First-principles data

GGA-PBEsol run on rhombohedral CoFeCr2O6 (R3, No. 146), +1% biaxial strain in (11-20), no Poisson relaxation finished: largest spin moment on one atom = 3.452 μB, energy relative to the unstrained cell = 2.469 meV/atom, mean in-plane stress, positive in tension = 4.220 GPa
GGA-PBE run on hexagonal Ni3NaC (P6/mmm, No. 191) finished: largest spin moment on one atom = 0.000 μB